SnTc2F8 [C2/m]
functional: r²SCAN+rVV10
total magnetic moment per atom: 0.00 μB per atom

U₂O₂Te [I4/mmm]
functional: r2SCAN
total magnetic moment per atom: 1.20 μB per atom

CsFe(CO₃)₂ [R3̄]
functional: r²SCAN+U
total magnetic moment per atom: 0.00 μB per atom

calcium manganese oxide (Ca₄MnO₅) [I4/m]
functional: r²SCAN+U
total magnetic moment per atom: 0.00 μB per atom

LiPuSbS4 [Imma]
functional: r²SCAN+rVV10
total magnetic moment per atom: 0.00 μB per atom

iron cobalt gallium nitride (Fe₂CoGaN) [P4/mmm]
functional: r2SCAN
total magnetic moment per atom: 1.08 μB per atom

intermetallic MnFe₃ [Pm3̄n]
functional: r2SCAN
total magnetic moment per atom: 1.19 μB per atom

BaV8O16 [P-1]
functional: r²SCAN+U
total magnetic moment per atom: 0.40 μB per atom